Calculations on interstitial O in amorphous In-Ga-Zn-O with an In:Ga:Zn atomic ratio of 2:3:1 (at a site where it rests at charge 0 as a peroxide ion, with O bonded to Ga at 1.95 Å, In at 2.11 Å, and O bonded to Ga at 2.09 Å, In at 2.17 Å, In at 2.27 Å, Fermi level at the conduction band minimum, against ½O2) with DFT-r2SCAN (remark: a learned potential made the glass; not checked against measurements, and a related check on crystals missed; a single hole may be bound too weakly; one site in one model; a lower form of another sort isn't counted) yield a formation energy (charge -1) of 0.06 eV. Calculations on an inhibitor layer of diethyl sulfide (bound by Et2S → C2H5S* + C2H5*) on bare (110) face of molybdenum (simulation cell cross-section 1.54 nm²) with optB88-vdW//r²SCAN+rVV10 (remark: r2SCAN+rVV10 missed its lab check on layers' densities and losses) yield a saturation coverage (until sites run out or further molecules gain over 2.1 eV less than the first) of 2.6 molecules per nm².